Relaxed structures from a DFT study of interstitial Cu at the Te core of the 30° Shockley partial in CdTe (F-43m)

They can include metastable forms and reference structures, such as a clean host or a free molecule. Learned potentials proposed many of the starting structures, and made any amorphous part.

The defect in the dipole's cell (Cd288CuTe288, charge +1), relaxed in r2SCAN:
577
Lattice="24.8616 -22.7179 1.0841 23.4425 22.7179 -1.3517 0 0 18.5481" pbc="T T T"
Cd 33.173 11.869 -0.662
Te 30.514 10.889 -0.551
Cd 17.087 11.757 -0.559
Te 17.124 14.618 -0.555
Te 27.879 7.088 -0.459
Cd 22.478 7.997 -0.456
Cd 30.535 8.062 -0.531
Te 22.471 10.841 -0.493
Cd 25.148 11.798 -0.491
Te 25.173 14.638 -0.463
Cd 19.816 15.552 -0.474
Cd 27.848 15.609 -0.503
Cd 27.95 4.257 -0.365
Te 19.882 18.404 -0.39
Te 27.9 18.444 -0.416
Cd 22.577 19.37 -0.37
Te 30.878 -0.506 -0.134
Cd 17.486 0.43 -0.078
Cd 25.516 0.469 -0.138
Cd 33.488 0.519 -0.135
Cd 23.029 -3.316 0.071
Cd 31.107 -3.346 0.104
Te 20.365 -4.26 0.154
Te 36.624 -4.207 0.199
Cd 36.602 -7.093 0.315
Cd 15.067 -3.349 0.337
Te 17.768 -8.033 0.378
Cd 12.411 -7.108 0.621
Cd 39.333 -3.385 0.605
Te 9.731 -8.03 0.738
Te 12.416 -4.294 0.735
Cd 7.133 -3.292 0.857
Te 39.595 -0.506 0.912
Te 47.593 -0.503 0.857
Cu 12.455 0.505 0.924
Cd 44.945 0.464 0.918
Te 7.245 -0.454 0.992
Cd 4.598 0.503 1.095
Te 4.857 3.334 1.316
Cd 7.565 4.269 1.327
Cd 39.95 4.378 1.324
Te 12.996 3.045 1.45
Te 7.643 7.117 1.429
Te 39.925 7.181 1.411
Cd 10.352 8.007 1.533
Cd 37.235 0.76 1.56
Te 37.248 3.515 1.634
Cd 34.532 8.132 1.627
Te 34.528 10.944 1.647
Cd 13.068 11.787 1.629
Cd 15.662 4.077 1.707
Te 15.721 6.957 1.71
Te 31.895 7.118 1.783
Cd 18.398 7.934 1.807
Te 18.426 10.798 1.763
Te 26.499 10.864 1.826
Cd 21.106 11.756 1.822
Cd 29.168 11.835 1.773
Te 21.149 14.607 1.843
Te 29.185 14.667 1.808
Te 21.25 3.29 1.92
Cd 31.931 4.297 1.864
Te 23.847 7.072 1.868
Cd 26.517 8.028 1.857
Cd 23.83 15.571 1.858
Te 23.896 18.415 1.942
Cd 26.579 19.394 1.911
Te 29.305 3.295 1.96
Cd 23.921 4.235 1.961
Te 26.875 -0.491 2.186
Te 34.87 -0.5 2.195
Cd 21.505 0.467 2.182
Cd 29.523 0.471 2.168
Te 18.852 -0.502 2.256
Cd 24.396 -18.447 2.441
Te 24.389 -4.26 2.392
Te 32.498 -4.263 2.438
Cd 27.058 -3.325 2.374
Te 21.712 -19.425 2.516
Te 24.469 -15.611 2.529
Cd 27.154 -14.658 2.495
Te 27.177 -11.815 2.524
Cd 29.862 -10.882 2.532
Te 29.853 -8.033 2.493
Cd 24.462 -7.095 2.49
Cd 32.54 -7.125 2.544
Cd 35.188 -3.37 2.482
Cd 19.026 -3.332 2.482
Cd 14.388 -0.325 2.525
Cd 19.173 -14.623 2.626
Te 35.238 -11.85 2.607
Cd 21.826 -10.864 2.575
Te 37.946 -8.056 2.648
Te 21.789 -8.034 2.558
Te 19.148 -11.805 2.677
Cd 16.42 -7.108 2.707
Te 16.371 -4.282 2.685
Cd 40.644 -7.16 2.845
Cd 13.77 -10.856 2.859
Te 13.75 -8.04 2.93
Te 40.7 -4.292 2.922
Cd 43.415 -3.371 3.014
Cd 8.414 -7.072 3.071
Cd 11.128 -3.26 3.068
Te 11.316 -0.42 3.126
Te 8.456 -4.245 3.16
Te 43.594 -0.521 3.226
Cd 40.984 0.513 3.237
Cd 8.615 0.527 3.274
Te 3.271 -0.481 3.4
Cd 0.62 0.478 3.453
Te 8.93 3.333 3.639
Te 41.18 3.318 3.627
Cd 11.695 4.154 3.724
Cd 38.585 8.117 3.744
Te 11.692 7.02 3.843
Te 35.898 7.216 3.936
Cd 35.852 4.42 3.966
Cd 14.385 7.937 4.02
Te 14.403 10.81 3.956
Cd 33.173 11.866 3.976
Te 17.167 3.243 4.088
Te 19.794 7.05 4.138
Cd 30.535 8.06 4.104
Te 22.468 10.838 4.143
Te 30.513 10.886 4.085
Cd 17.086 11.752 4.076
Cd 25.145 11.796 4.145
Te 17.122 14.613 4.081
Cd 27.846 15.607 4.134
Te 33.282 3.323 4.19
Cd 19.847 4.208 4.216
Te 27.879 7.087 4.175
Cd 22.474 7.995 4.181
Te 25.17 14.636 4.173
Cd 19.814 15.549 4.162
Te 19.88 18.401 4.246
Te 27.9 18.442 4.218
Te 25.296 3.296 4.289
Cd 27.95 4.256 4.27
Cd 22.576 19.367 4.267
Te 22.872 -0.485 4.504
Te 30.876 -0.505 4.502
Cd 25.524 0.47 4.491
Cd 33.487 0.518 4.502
Cd 17.662 0.493 4.63
Cd 28.4 -18.442 4.729
Te 28.425 -4.261 4.703
Cd 23.038 -3.314 4.707
Cd 31.103 -3.344 4.74
Te 25.707 -19.407 4.754
Cd 20.425 -18.439 4.842
Te 28.484 -15.6 4.811
Cd 31.179 -14.665 4.836
Cd 25.832 -10.875 4.841
Te 25.81 -8.035 4.812
Cd 28.488 -7.105 4.804
Te 20.381 -4.271 4.794
Te 36.622 -4.212 4.835
Te 20.468 -15.611 4.937
Cd 23.149 -14.653 4.853
Te 23.153 -11.819 4.891
Te 31.21 -11.814 4.854
Cd 33.91 -10.912 4.931
Te 33.915 -8.044 4.871
Cd 20.441 -7.1 4.882
Cd 17.804 -10.875 5.004
Te 17.776 -8.055 5.011
Cd 36.599 -7.098 4.951
Cd 15.078 -3.452 5.087
Te 15.058 -0.603 5.114
Te 15.118 -11.787 5.166
Cd 39.332 -3.387 5.241
Cd 12.405 -7.097 5.264
Te 9.729 -8.034 5.382
Te 12.39 -4.281 5.373
Cd 7.136 -3.298 5.495
Te 39.594 -0.508 5.548
Te 47.588 -0.506 5.495
Te 7.287 -0.462 5.588
Cd 44.942 0.464 5.556
Cd 12.364 0.4 5.715
Cd 4.637 0.497 5.706
Te 4.881 3.328 5.951
Cd 7.6 4.251 5.982
Cd 39.949 4.378 5.962
Te 39.924 7.18 6.05
Te 13.012 3.204 6.085
Te 7.656 7.1 6.065
Cd 37.235 0.76 6.2
Cd 10.382 7.942 6.194
Te 37.248 3.515 6.272
Te 15.73 6.957 6.349
Cd 34.531 8.13 6.265
Te 34.526 10.941 6.285
Cd 13.062 11.782 6.261
Cd 15.745 4.065 6.406
Te 31.893 7.118 6.42
Te 18.429 10.804 6.4
Cd 29.166 11.828 6.41
Te 29.174 14.657 6.446
Cd 31.93 4.297 6.501
Te 23.852 7.078 6.503
Cd 18.399 7.943 6.45
Cd 26.522 8.028 6.493
Te 26.497 10.862 6.462
Cd 21.11 11.759 6.46
Te 21.151 14.61 6.48
Cd 23.833 15.574 6.495
Cd 26.584 19.398 6.547
Te 21.259 3.294 6.553
Te 29.304 3.295 6.596
Cd 23.925 4.242 6.594
Te 23.9 18.417 6.578
Te 26.873 -0.488 6.824
Te 34.87 -0.5 6.832
Cd 21.579 0.478 6.836
Cd 29.522 0.471 6.806
Te 18.949 -0.494 6.948
Te 24.39 -4.257 7.033
Cd 27.058 -3.321 7.013
Cd 24.394 -18.447 7.077
Cd 27.15 -14.656 7.13
Te 29.851 -8.031 7.127
Cd 24.459 -7.093 7.128
Te 32.497 -4.26 7.072
Cd 35.188 -3.37 7.117
Cd 19.03 -3.325 7.109
Te 21.71 -19.426 7.152
Te 24.466 -15.611 7.165
Te 35.247 -11.896 7.248
Te 27.173 -11.814 7.159
Cd 21.823 -10.863 7.215
Cd 29.858 -10.879 7.165
Te 21.787 -8.033 7.201
Cd 32.538 -7.121 7.174
Cd 19.173 -14.625 7.266
Te 19.146 -11.807 7.319
Te 37.944 -8.061 7.283
Cd 16.441 -7.159 7.356
Te 16.42 -4.353 7.384
Cd 13.764 -10.85 7.496
Cd 40.642 -7.163 7.48
Te 13.75 -8.037 7.569
Te 40.699 -4.295 7.558
Cd 8.4 -7.082 7.713
Cd 43.414 -3.373 7.65
Cd 11.084 -3.212 7.699
Te 8.432 -4.263 7.802
Te 43.593 -0.523 7.864
Cd 8.642 0.435 7.926
Cd 40.984 0.512 7.874
Te 3.29 -0.477 8.016
Te 11.249 -0.464 8.086
Cd 0.636 0.475 8.079
Te 8.925 3.285 8.294
Te 41.18 3.316 8.263
Cd 38.583 8.121 8.382
Cd 11.696 4.032 8.464
Te 11.708 6.944 8.513
Cd 35.852 4.42 8.603
Te 35.897 7.216 8.575
Cd 14.376 7.939 8.647
Te 14.4 10.812 8.589
Cd 33.174 11.869 8.614
Cd 30.537 8.061 8.743
Te 30.515 10.887 8.723
Cd 17.084 11.754 8.711
Te 17.122 14.616 8.717
Te 17.193 3.218 8.756
Te 33.281 3.324 8.828
Te 19.806 7.051 8.771
Te 27.881 7.09 8.813
Cd 22.482 7.998 8.817
Te 22.474 10.842 8.78
Cd 25.149 11.799 8.783
Te 25.171 14.638 8.81
Cd 19.815 15.552 8.798
Cd 27.846 15.61 8.771
Te 25.299 3.3 8.924
Cd 19.848 4.202 8.852
Cd 27.952 4.26 8.907
Te 19.883 18.404 8.882
Te 27.898 18.444 8.858
Cd 22.578 19.37 8.903
Te 14.872 -0.58 9.046
Te 30.875 -0.504 9.14
Cd 25.545 0.476 9.143
Cd 33.486 0.519 9.139
Te 22.899 -0.483 9.17
Cd 17.454 0.374 9.237
Te 28.427 -4.26 9.34
Te 25.71 -19.408 9.386
Cd 28.403 -18.445 9.353
Te 28.483 -15.601 9.441
Te 25.811 -8.034 9.448
Cd 28.488 -7.104 9.44
Te 20.382 -4.262 9.439
Cd 23.039 -3.316 9.351
Cd 31.105 -3.343 9.377
Cd 20.425 -18.441 9.479
Cd 23.149 -14.654 9.49
Cd 31.176 -14.662 9.458
Te 23.154 -11.82 9.528
Te 31.21 -11.812 9.483
Cd 25.833 -10.873 9.478
Cd 33.908 -10.903 9.544
Te 33.915 -8.038 9.499
Cd 20.441 -7.088 9.525
Te 36.622 -4.211 9.471
Te 20.469 -15.613 9.575
Cd 36.601 -7.097 9.585
Cd 17.807 -10.885 9.655
Te 17.785 -8.068 9.674
Cd 15.053 -3.269 9.688
Te 15.117 -11.784 9.802
Cd 12.41 -7.072 9.904
Cd 39.333 -3.387 9.878
Te 9.736 -8.033 10.017
Te 12.395 -4.271 9.997
Cd 7.132 -3.286 10.134
Te 47.598 -0.502 10.126
Te 39.595 -0.508 10.186
Cd 44.949 0.463 10.189
Te 7.24 -0.451 10.251
Cd 4.6 0.504 10.354
Te 4.867 3.335 10.588
Cd 7.58 4.27 10.587
Cd 39.949 4.377 10.598
Te 7.648 7.118 10.693
Te 39.925 7.179 10.685
Cd 37.234 0.759 10.835
Te 13.112 3.177 10.841
Cd 10.364 7.994 10.782
Te 37.248 3.514 10.909
Cd 34.533 8.134 10.903
Te 34.529 10.945 10.923
Cd 13.068 11.79 10.896
Cd 15.767 4.176 11.015
Te 15.759 7.037 10.986
Te 18.442 10.833 11.037
Cd 29.17 11.834 11.047
Cd 31.932 4.299 11.139
Te 23.855 7.079 11.141
Te 31.895 7.12 11.059
Cd 18.439 7.977 11.08
Cd 26.524 8.032 11.13
Te 26.502 10.867 11.1
Cd 21.124 11.776 11.096
Te 21.156 14.624 11.117
Te 29.181 14.665 11.083
Cd 23.839 15.581 11.133
Te 21.263 3.3 11.192
Te 29.305 3.298 11.234
Cd 23.93 4.242 11.232
Te 23.901 18.423 11.217
Cd 26.584 19.402 11.185
Cd 13.6 0.325 11.322
Cd 29.53 0.474 11.448
Te 18.888 -0.491 11.544
Te 26.884 -0.488 11.474
Te 34.869 -0.5 11.469
Cd 21.524 0.478 11.459
Cd 24.396 -18.447 11.71
Te 24.397 -4.259 11.673
Te 32.498 -4.261 11.709
Cd 27.064 -3.322 11.652
Te 21.712 -19.426 11.788
Te 24.469 -15.611 11.801
Cd 27.154 -14.657 11.763
Te 27.176 -11.814 11.794
Cd 29.861 -10.879 11.798
Te 21.794 -8.036 11.838
Te 29.853 -8.031 11.763
Cd 24.464 -7.094 11.768
Cd 32.541 -7.124 11.809
Cd 35.188 -3.37 11.754
Cd 19.023 -3.313 11.753
Cd 19.176 -14.632 11.906
Te 35.243 -11.859 11.871
Cd 21.827 -10.864 11.853
Te 37.947 -8.054 11.919
Te 19.153 -11.814 11.964
Cd 16.423 -7.112 11.982
Te 16.388 -4.298 11.96
Cd 13.767 -10.845 12.134
Cd 40.645 -7.158 12.117
Te 13.748 -8.03 12.208
Te 40.701 -4.29 12.195
Cd 8.407 -7.074 12.341
Cd 43.416 -3.37 12.286
Cd 11.118 -3.272 12.345
Te 8.441 -4.251 12.438
Te 43.598 -0.52 12.498
Cd 40.987 0.513 12.51
Cd 8.57 0.56 12.545
Te 11.182 -0.46 12.637
Te 3.276 -0.474 12.67
Cd 0.623 0.478 12.724
Te 41.181 3.317 12.9
Te 8.935 3.365 12.914
Cd 38.586 8.118 13.017
Cd 11.697 4.215 13.058
Te 11.693 7.072 13.128
Cd 35.853 4.421 13.24
Te 35.899 7.217 13.211
Te 14.407 10.837 13.232
Cd 14.394 7.967 13.295
Cd 33.177 11.878 13.25
Te 17.211 3.288 13.38
Te 19.816 7.073 13.413
Cd 30.537 8.066 13.38
Te 22.48 10.853 13.418
Te 30.518 10.893 13.36
Cd 17.092 11.767 13.351
Cd 25.156 11.807 13.421
Te 17.126 14.627 13.356
Te 25.177 14.646 13.448
Cd 19.819 15.557 13.437
Cd 27.853 15.618 13.408
Te 33.282 3.324 13.465
Cd 19.883 4.23 13.496
Cd 27.952 4.26 13.545
Te 27.882 7.091 13.451
Cd 22.494 8.01 13.457
Te 19.883 18.408 13.521
Te 27.907 18.453 13.495
Cd 22.579 19.371 13.542
Te 25.298 3.299 13.564
Te 14.919 -0.491 13.838
Te 22.871 -0.482 13.792
Te 30.879 -0.504 13.781
Cd 17.542 0.491 13.843
Cd 25.522 0.473 13.775
Cd 33.49 0.52 13.778
Te 25.705 -19.406 14.024
Cd 28.395 -18.438 13.99
Te 28.429 -4.261 13.981
Cd 23.04 -3.311 13.984
Cd 31.107 -3.344 14.014
Cd 20.427 -18.442 14.116
Te 28.484 -15.596 14.079
Cd 23.152 -14.654 14.126
Cd 31.177 -14.656 14.094
Te 31.21 -11.806 14.12
Cd 25.836 -10.876 14.115
Te 25.814 -8.036 14.088
Te 33.916 -8.035 14.137
Cd 28.492 -7.105 14.078
Te 20.384 -4.267 14.066
Te 36.624 -4.208 14.108
Te 20.471 -15.614 14.216
Te 23.157 -11.82 14.167
Cd 33.909 -10.902 14.186
Cd 20.443 -7.095 14.157
Cd 36.602 -7.094 14.222
Cd 15.02 -3.275 14.242
Cd 17.805 -10.869 14.286
Te 17.778 -8.05 14.292
Te 15.121 -11.786 14.435
Cd 12.414 -7.07 14.541
Cd 39.334 -3.385 14.515
Te 9.738 -8.021 14.652
Te 12.391 -4.254 14.669
Cd 7.14 -3.272 14.764
Te 39.597 -0.506 14.822
Te 47.592 -0.502 14.769
Cd 44.945 0.463 14.829
Te 7.267 -0.435 14.884
Cd 4.616 0.504 14.993
Cd 12.505 0.419 15.071
Te 4.864 3.338 15.221
Cd 7.571 4.282 15.227
Cd 39.952 4.379 15.235
Te 7.644 7.128 15.335
Te 39.926 7.181 15.322
Te 13.007 3.246 15.403
Cd 37.238 0.762 15.472
Te 37.25 3.517 15.545
Cd 10.357 8.002 15.452
Cd 34.532 8.133 15.539
Cd 13.066 11.797 15.54
Te 15.734 6.987 15.626
Te 34.529 10.945 15.558
Cd 15.735 4.102 15.652
Te 31.894 7.12 15.696
Cd 18.409 7.956 15.718
Te 18.434 10.816 15.675
Te 26.504 10.868 15.738
Cd 21.115 11.766 15.734
Cd 29.172 11.839 15.683
Te 29.186 14.671 15.719
Te 21.263 3.296 15.837
Cd 31.93 4.298 15.776
Te 23.856 7.079 15.781
Cd 26.524 8.033 15.769
Te 21.154 14.617 15.755
Cd 23.837 15.578 15.77
Cd 26.585 19.402 15.822
Te 29.304 3.296 15.872
Cd 23.93 4.241 15.872
Te 23.901 18.421 15.854
Te 26.872 -0.489 16.105
Te 34.874 -0.499 16.108
Cd 21.517 0.472 16.095
Cd 29.52 0.471 16.083
Te 18.872 -0.492 16.167
Cd 24.394 -18.447 16.349
Te 24.39 -4.258 16.309
Te 32.5 -4.259 16.346
Cd 27.059 -3.323 16.289
Te 21.711 -19.426 16.427
Te 24.47 -15.611 16.439
Cd 27.154 -14.656 16.402
Te 27.178 -11.814 16.433
Cd 29.863 -10.88 16.438
Te 29.855 -8.031 16.401
Cd 24.463 -7.094 16.404
Cd 32.542 -7.12 16.446
Cd 35.191 -3.369 16.392
Cd 19.024 -3.32 16.371
Cd 19.175 -14.621 16.542
Te 35.241 -11.85 16.519
Cd 21.827 -10.863 16.49
Te 21.79 -8.033 16.475
Te 16.377 -4.282 16.545
Te 19.148 -11.802 16.598
Te 37.947 -8.048 16.559
Cd 16.426 -7.101 16.606
Cd 13.77 -10.854 16.765
Te 13.756 -8.038 16.835
Cd 40.645 -7.157 16.757
Te 40.7 -4.289 16.833
Cd 43.415 -3.37 16.925
Cd 8.412 -7.06 16.977
Cd 11.118 -3.218 17.019
Te 8.45 -4.234 17.073
Te 43.595 -0.52 17.138
Cd 40.985 0.514 17.148
Cd 8.568 0.525 17.22
Te 3.284 -0.474 17.306
Te 11.198 -0.41 17.398
Cd 0.629 0.477 17.361
Te 41.181 3.318 17.538
Te 8.901 3.346 17.553
Cd 11.66 4.157 17.727
Cd 38.587 8.121 17.654
Te 11.687 7.03 17.777
Te 35.899 7.218 17.847
Cd 35.853 4.422 17.876
Cd 14.38 7.95 17.93
Te 14.402 10.821 17.868
Te 17.181 3.239 18.014
Te 19.798 7.053 18.046
Te 33.283 3.324 18.101
Cd 19.852 4.209 18.129
Te 25.296 3.296 18.204
Te 14.844 -0.564 18.397
Te 22.862 -0.485 18.427
Cd 28.396 -18.439 18.629
Te 28.429 -4.263 18.615
Te 25.706 -19.406 18.662
Te 28.481 -15.598 18.719
Cd 31.173 -14.658 18.74
Te 25.814 -8.036 18.723
Cd 28.493 -7.107 18.715
Cd 20.427 -18.44 18.754
Te 20.471 -15.612 18.849
Cd 23.153 -14.655 18.764
Te 23.158 -11.82 18.802
Te 31.209 -11.808 18.762
Cd 25.838 -10.876 18.753
Cd 33.903 -10.89 18.828
Te 33.914 -8.027 18.778
Cd 20.438 -7.09 18.793
Cd 17.801 -10.856 18.92
Te 15.12 -11.783 19.073
